Calculated properties

| compound | space group | system | method | remark | result | lab value |
|---|---|---|---|---|---|---|
| TiNb2C3 | C2/m | - | r2SCAN | - | volume 11 Å³ per atom | - |
| GaTi8N4 | I4/m | anion: N | r2SCAN | - | energy of hydrolysis to NH3 -2.33 eV per H₂O | - |
| TmAlO3 | Pnma | - | HSE06 | 4f levels left out | calculated least direct gap 7.91 eV | - |
| SrAcCrO4 | I4mm | - | r2SCAN | - | net magnetic moment 0.0 μB per atom | - |
| K2Cu2Te5 | Cmcm | - | r2SCAN+rVV10 | - | elongation of the equilibrium shape 1.14; flatness of the equilibrium shape 1.068; share of the equilibrium shape on its main form of face 30 %; mean surface energy of the equilibrium shape 0.39 J/m²; formation energy of a 5 nm particle -0.419 eV per atom; sphericity of the equilibrium shape 0.96 | - |
| Y2Ni2In | P4/mbm | - | r2SCAN | - | formation energy -0.5 eV per atom | - |
| ZrTiZnN | P6_3mc | - | r2SCAN | - | shear modulus 85 GPa; Young's modulus 213 GPa | - |
| LiCeCuTe4 | P4/nmm | - | r2SCAN+rVV10 | - | volume 27 Å³ per atom | - |
| Ni2ZrSn | Fm-3m | - | HSE06 | - | calculated band gap 0.0 eV | band gap 0 eV (Heusler, a metal, no gap) |
| YBi3O6 | R-3 | (10-10) slab | r2SCAN | perhaps lowered by a distortion | surface energy 0.4 J/m² | - |
| zinc dinitrate | Pa-3 | - | HSE06 | - | calculated band gap 5.5 eV | - |
| Ti6Ga2C | P4/mmm | - | PBEsol | - | bulk modulus 143 GPa | - |